Simulation summary

crystal	space group	method	result
3R-molybdenum disulfide	-	HSE06@PBE	computed bandgap energy 1.23 eV
In2PCl	R-3m, No. 166	PET-OMAD-S (machine-learned potential)	lowest optical phonon frequency at Γ (imaginary shown as negative) -36.43 cm-1
ordered W0.5Mo0.5SSe	Pm, No. 6	MACE-MPA-0+D3(BJ) (machine-learned potential)	average volume per atom 18.9 A^3/atom
Fe3Co2Mn	Cmmm, No. 65	DFT-PBEsol	magnetic moment per atom 2.15 μ_B/atom